DFT results

Si on Ga's site with added H near the interface of Al2O3 on cation-terminated In0.5Ga0.5As(001) (3.7 Å into the In0.5Ga0.5As from interface 1, the upper cation-terminated (001) face of In0.5Ga0.5As against Al2O3) was studied in HSE06 (remark: one site in one model; one charge is only metastable; the passivant doesn't stay bonded at the defect; includes a wider rearrangement of the stack; this method missed its lab check), where its transition level above valence band of In0.5Ga0.5As (+2/+1) equals 0.98 eV.